Calculated properties

Q: What does r2SCAN meta-GGA give for substitutional nitrogen (N_O) near the interface in an amorphous SiO2-on-InGaZnO4 stack, both layers amorphous (3.0 Å into the amorphous InGaZnO4 from interface 1) (remark: one site in one model; the glass itself may hold the carrier; includes a wider rearrangement of the stack; an unsure charge correction; the same calculation in HSE06 missed its lab check)?
A: The +5/-1 CTL referenced to the VBM of amorphous InGaZnO4 is 1.39 eV.

Q: What does r2SCAN meta-GGA give for substitutional nitrogen (N_O) near the interface in an amorphous Al2O3-on-InGaZnO4 stack, both layers amorphous (5.2 Å into the amorphous Al2O3 from interface 2, at a site bonded to 3 Al) (remark: one site in one model; the glass itself may hold the carrier; a nearby site is lower; a lower state of another sort isn't counted; includes a wider rearrangement of the stack; not converged with the cell's size; an unsure charge correction; the same calculation in HSE06 missed its lab check)?
A: The +5/+4 CTL referenced to the VBM of amorphous InGaZnO4 is 0.49 eV and the +4/0 CTL referenced to the VBM of amorphous InGaZnO4 is 1.35 eV.